Calculated properties

formula; system; functional; remark; activation barrier from the separately adsorbed reactants [eV]
reaction RhCp(CO)2* + O* → Rh(CO)2* + cyclo[CH(O)CHCHCHCH]* on Rh(211) precovered with 7.9 O per nm²; lateral cell area: 1.78 nm²; rev-vdW-DF2; "this method missed its lab check on clean surfaces' barriers; the layer rearranges into a higher form than its reference, and a lower one may exist; an adsorbate's ring lies on the surface, and has nearly left its metal"; 1.41